Crystal & System & Method & Remark & Result \\
\hline
one copper atom incorporated on the cobalt sublattice of CoSi$_2$ at 0.7 Å below the silicon-terminated (111) face & - & rev-vdW-DF2 & this method missed its lab check on pure metals; the thin clean slab is slightly more stable with its upper planes slid & substitution energy of Cu for Co relative to solid Cu and ferromagnetic bulk Co 0.90 eV; E$_{segr}$ from a like site at 3.8 Å depth to this site (negative if exothermic) -0.48 eV \\
O in place of one Rh atom 2.2 Å below the Rh(111) surface & O relaxes off the site & r2SCAN+rVV10 on rescaled rev-vdW-DF2 geometries & the same calculation in rev-vdW-DF2 missed its lab check on pure metals; the slab may have a lower magnetic state & energy to replace one rhodium atom with oxygen, using gaseous H$_2$O minus H$_2$ as the source and solid rhodium as the sink 3.42 eV; E$_{segr}$ from a like site at 4.3 Å depth to this site (negative if exothermic) -0.31 eV \\
P in place of one Si atom 0.3 Å below the Ni/Si-terminated NiSi(111) surface & axes b < a < c & BEEF-vdW on rescaled rev-vdW-DF2 geometries & the same calculation in rev-vdW-DF2 missed its lab check on pure metals & formation energy of substitutional P at the Si site relative to PH$_3$(g) − 3/2 H$_2$(g) and Si(s) -0.47 eV; E$_{segr}$ from a like site at 4.9 Å depth to this site (negative if exothermic) -0.48 eV \\
Zn substituting for one Mo atom 4.0 Å beneath the stepped Mo(321) surface & - & BEEF-vdW on rescaled rev-vdW-DF2 geometries & the same calculation in rev-vdW-DF2 missed its lab check on pure metals & Zn_Mo defect formation energy with chemical potentials from solid Zn and solid Mo 0.55 eV \\
substitutional I at the Mo site 5.0 Å below the Si-terminated (112) surface of tetragonal MoSi$_2$ & - & RPBE on rescaled rev-vdW-DF2 geometries & the same calculation in rev-vdW-DF2 missed its lab check on pure metals; metastable, as a structure with a displaced host atom lies lower & formation energy of substitutional I on the Mo site relative to HI(g) − 1/2 H$_2$(g) and Mo(s) 8.10 eV \\
Mo in place of one Ru atom 2.1 Å below the Ru(0001) surface & - & BEEF-vdW on rescaled rev-vdW-DF2 geometries & the same calculation in rev-vdW-DF2 missed its lab check on pure metals & Mo_Ru defect formation energy with chemical potentials from solid Mo and solid Ru -0.61 eV; E$_{segr}$ from a like site at 4.2 Å depth to this site (negative if exothermic) -0.39 eV \\
one N dopant at a first-layer Ir lattice site of the Ir(100) slab & N relaxes off the site & RPBE on rescaled rev-vdW-DF2 geometries & the same calculation in rev-vdW-DF2 missed its lab check on pure metals; the real surface reconstructs, unlike this one & formation energy of substitutional N at the Ir site relative to NH$_3$(g) − 3/2 H$_2$(g) and Ir(s) 1.38 eV; E$_{segr}$ from a like site at 3.8 Å depth to this site (negative if exothermic) -3.54 eV \\
Ta_Ti in a-Ti$_{47}$N$_{33}$O$_{20}$ & mean over sites & PBEsol on r2SCAN geometries & not checked against measurements; a learned potential made the glass & E$_{sub}$ (vs. bulk Ta and bulk Ti) 1.22 eV \\
single Ru_Si defect 1.9 Å beneath the Si-terminated TaSi$_2$(10$\bar{1}$2) surface & - & BEEF-vdW on rescaled rev-vdW-DF2 geometries & the same calculation in rev-vdW-DF2 missed its lab check on pure metals & Ru_Si defect formation energy with chemical potentials from solid Ru and solid Si 1.11 eV; E$_{segr}$ from a like site at 4.2 Å depth to this site (negative if exothermic) -0.52 eV \\
one aluminum atom incorporated on the niobium sublattice of NbSi$_2$ at 0.7 Å below the silicon-terminated (10$\bar{1}$2) face & - & RPBE on rescaled rev-vdW-DF2 geometries & the same calculation in rev-vdW-DF2 missed its lab check on pure metals & Al_Nb defect formation energy with chemical potentials from solid Al and solid Nb 1.46 eV; E$_{segr}$ from a like site at 4.1 Å depth to this site (negative if exothermic) -1.55 eV \\
I in place of one Si atom 0.6 Å below the Ni-terminated δ-Ni2Si(100) surface & axes b < a < c, I relaxes off the site & BEEF-vdW on rescaled rev-vdW-DF2 geometries & the same calculation in rev-vdW-DF2 missed its lab check on pure metals; the clean slab may be magnetic & formation energy of substitutional I on the Si site relative to HI(g) − 1/2 H$_2$(g) and Si(s) -0.22 eV \\
As_Si defect 2.8 Å beneath the Si/Ti-terminated (131) surface of C54 TiSi$_2$ & axes a < b < c & rev-vdW-DF2 & this method missed its lab check on pure metals & formation energy of substitutional As at the Si site relative to AsH$_3$(g) − 3/2 H$_2$(g) and Si(s) -0.82 eV; E$_{segr}$ from a like site at 4.6 Å depth to this site (negative if exothermic) 0.06 eV \\
substitutional Si at a site 5.4 Å below the Cu(100) surface & - & rev-vdW-DF2 & this method missed its lab check on pure metals & Si_Cu defect formation energy with chemical potentials from solid Si and solid Cu -0.27 eV \\
single Ti_Al defect 2.8 Å beneath the Al-terminated RuAl(100) surface & - & BEEF-vdW on rescaled rev-vdW-DF2 geometries & the same calculation in rev-vdW-DF2 missed its lab check on pure metals & Ti_Al defect formation energy with chemical potentials from solid Ti and solid Al -0.47 eV; E$_{segr}$ from a like site at 5.8 Å depth to this site (negative if exothermic) 0.09 eV \\
C in place of one Al atom 4.0 Å below the Al-terminated Al3Ta(110) surface & C relaxes off the site & BEEF-vdW on rescaled rev-vdW-DF2 geometries & the same calculation in rev-vdW-DF2 missed its lab check on pure metals & substitution energy E$_{subst}$ with CH$_4$ gas minus 2 H$_2$ as the C source and solid Al as the Al sink 3.37 eV \\
one Ru atom filling a single Si vacancy in the top atomic layer of the Si-terminated (111) facet of NiSi$_2$ & Ru relaxes off the site & RPBE on rescaled rev-vdW-DF2 geometries & the same calculation in rev-vdW-DF2 missed its lab check on pure metals & Ru_Si defect formation energy with chemical potentials from solid Ru and solid Si -0.07 eV; E$_{segr}$ from a like site at 4.6 Å depth to this site (negative if exothermic) -0.11 eV \\
Sb in place of one Ir atom 0.8 Å below the Si-terminated IrSi(011) surface & axes b < a < c, Sb relaxes off the site & BEEF-vdW on rescaled rev-vdW-DF2 geometries & the same calculation in rev-vdW-DF2 missed its lab check on pure metals; metastable, as the impurity lies lower away from the site & formation energy of substitutional Sb at the Ir site relative to SbH$_3$(g) − 3/2 H$_2$(g) and Ir(s) -0.58 eV \\
Si on Ti's site in amorphous TiSi & mean over sites & RPBE on r2SCAN geometries & not checked against measurements; a learned potential made the glass & E$_{sub}$ (vs. bulk Si and bulk Ti) 1.49 eV \\